Computed values

Task: estimate the HSE06 on r²SCAN geometries result for an O atom (bonded to 2 In, 1 Ga and 1 Zn; 2.79 Å from the defect) at interstitial H (charge -1; as H on metal; nearest metals Ga at 1.6 Å, In at 2.5 Å, Zn at 3.3 Å, Zn at 3.3 Å and In at 3.3 Å) in amorphous In-Ga-Zn-O (In:Ga:Zn = 2:2:1) (remark: such values missed their lab check; a learned potential made the glass; usually not the lowest form at this charge).
Answer: ¹⁷O quadrupole coupling C_Q (eQV_zz/h) 3.34 MHz

Task: estimate the r²SCAN+rVV10 result for hexafluoroacetylacetone (enol) adsorbed on bare anatase TiO2(101) (coverage 0.86 per nm², intact) (remark: not checked against measurements; at best metastable, as a reacted form is lower in r2SCAN+rVV10).
Answer: E_slab+ads − E_slab − E_ads,free -1.21 eV

Q: What does PBE0-D3(BJ)//ωB97X-D3(BJ) give for gaseous BiBr2⁻ (triplet, anion of: bismuth dibromide)?
A: The electronic energy difference (singlet minus triplet) is 0.27 eV.

Task: estimate the CCSD(T)//ωB97X-D3(BJ) result for the gas-phase dissociation WFCl → WF + Cl (remark: not checked against measurements; includes a large, rough spin-orbit shift; a ground state's spin is unsure).
Answer: bond strength (BDE, 0 K) 4.82 eV

Task: estimate the DFT-r2SCAN result for the Ti-S pair (Ti on Cu's site and S on Cu's site) in Cu (Fm-3m) (108-site supercell, 2.40 Å apart, on lattice sites 2.53 Å apart, sharing 4 host neighbours).
Answer: d_min(S-Cu) 2.50 Å and distance of the sulfur atom from its nominal lattice position 0.07 Å

Q: What does HSE06 ΔSCF on r²SCAN+rVV10 geometries give for a surface O atom (bonded to Si, and to Si of the adsorbate; 0.4 Å below the adsorbate-free surface's top heavy atom) beside the adsorbed product of the step O-H* + SiMe3Cl → O-SiMe3* + HCl on a-SiO₂ (4.1 OH/nm²) (coverage 0.69 per nm²) (remark: its lab check passed, but had no case like this; one small patch, and a learned potential made the glass; the surface is metastable, as it has a lower form; the product may have lower forms)?
A: The O 1s binding energy (referenced to the vacuum level of the adsorbate-free surface, calibrated to one measured line) is 537.55 eV and the O 1s binding energy shift relative to the substrate peak is -0.62 eV.

Task: estimate the HSE06-D3(BJ)//r²SCAN+rVV10 result for tetrakis(dimethylamido)hafnium adsorbed on a full inhibitor layer of hexanethiol (bound by HexSH + OH* → C6H13S* + H2O; 4.2 per nm²) on a-HfO₂ (6.7 OH/nm²) (1.19 nm² cell) (remark: not checked against measurements; one patch of a glass that a learned potential made).
Answer: adsorption energy of the intact molecule, negative when bound -0.73 eV

Task: estimate the ωB97M-V/SMD//B3LYP-D4 result for the first activated complex formed as HF splits the silicon–germanium bond of Si(GeH₃)₃-GeH₃ (a cluster mimicking SiGe) in aqueous solution (3 further explicit waters, etchant at 1 mol/L, associative path; at this point: Si-F forms and 2 H transfers).
Answer: WBI of the Si–Ge bond to the leaving group 0.68, net atomic charge of the silicon centre from intrinsic atomic orbitals 0.44 e, IAO atomic charge on the departing Ge atom -0.04 e and WBI of the forming Si–F bond 0.34

Task: estimate the HSE06-D3(BJ)//r²SCAN+rVV10 result for the etch step (*Si)SiF3 + F(g) → *Si• + SiF4(g) (F• breaking the last Si-Si back bond; once the site has reacted with 2 F2) on Si(111) covered by 1 ML F (one per top Si atom) (1.15 nm² cell) (remark: not checked against measurements; an adsorbed atom starts beneath the surface; its electronic state is in doubt).
Answer: reaction energy from the separated reactants to the adsorbed products, before desorption -5.04 eV and desorption energy of the product molecule 0.34 eV

Q: What does LAK on r²SCAN geometries give for an O atom (bonded to 2 In and 1 Zn; 3.25 Å from the defect) at an O vacancy (charge 0; the missing O was bonded to 2 Ga and 1 Zn; nearest metals Zn at 1.5 Å, Ga at 1.5 Å, Ga at 2.6 Å, In at 3.3 Å and In at 3.8 Å) in amorphous InGaZnO4 of low density (5.24 g/cm³) (remark: such values missed their lab check; a learned potential made the glass; includes a lasting rearrangement of the glass)?
A: The ¹⁷O quadrupole coupling C_Q (eQV_zz/h) is 3.28 MHz.

Task: estimate the DFT-r2SCAN result for wurtzite Al₀.₇₅Sc₀.₂₅N co-doped with Be on 2.08% of cation sites and O on 2.08% of anion sites (stress-free, one quasi-random Al35Sc12BeN47O cell) (remark: not checked against measurements).
Answer: unit-cell parameter a 3.223 Å and c lattice parameter 4.996 Å

Task: estimate the HSE06//r²SCAN+rVV10 result for the reaction O(surface) + Cl2(g) → 2 Cl(surface) + 1/2 O2(g) on Cl-substituted a-Al₂O₃ (initially bare, 2.7 O nm⁻² replaced, 2 Cl for each) (1.11 nm² cell) (remark: not checked against measurements; a rebuilt layer, which a real surface needn't reach; one patch of a glass that a learned potential made).
Answer: integral reaction energy at this coverage, averaged from zero coverage -0.68 eV

Q: What does RPBE on rescaled r²SCAN geometries (VASP) give for substitutional Os on the Ru site at the (111) intrinsic stacking fault in cubic Ru (Fm-3m) (remark: not checked against measurements)?
A: The E_seg at the site nearest the fault plane, negative for binding is -0.007 eV.

Q: What does r²SCAN-D4/SMD//B3LYP-D4 give for the aqueous cleavage of the Ti-N bond of Ti(NH2)3-NHTi(NH2)3 (a cluster model of a nitrogen-rich nitride of Ti) by HF with H3O⁺ (3 further explicit waters, etchant at 1 mol/L, its parts already together, a path on which the metal first binds the new group) (remark: this method missed its lab check; the vibrations don't confirm a saddle; includes the metal's uptake of water; the metal may hold too few waters; forms with a further bridge, which can be much lower, were left out)?
A: The relative Gibbs energy of TS3 (Ti-N scission, 25 °C, separated reactants = 0) is -443.7 kJ/mol.

Task: estimate the optB88-vdW//rev-vdW-DF2 result for the reaction CH3CHCH2* → CH2CHCH2* + H* on Si-terminated CoSi2(111) (remark: the same calculation in rev-vdW-DF2 missed its lab check).
Answer: activation energy from the adsorbed reactant 0.60 eV and TS energy vs. gas-phase reactant 0.07 eV

Task: estimate the HSE06 (partly with r²SCAN force constants) + T-matrix and Boltzmann transport result for a substitutional Sn impurity at the Mg site (Sn_Mg) in rock-salt MgO (neutral) (remark: the same calculation in r2SCAN missed its lab check).
Answer: lattice thermal conductivity at 300 K for a defect concentration of 1 × 10¹⁷ cm⁻³ 54.8 W/(m K), lattice thermal conductivity at 300 K for a defect concentration of 1 × 10¹⁸ cm⁻³ 54.4 W/(m K), lattice thermal conductivity (LTC) with 1 × 10^19 defects/cm^3 at T = 300 K 51.1 W/(m K), lattice contribution to the thermal conductivity at 300 K with 1 × 10²⁰ defects per cm³ 36.3 W/(m K) and phononic thermal conductivity at 300 K with 1 × 10²¹ defects per cubic centimetre 14.6 W/(m K)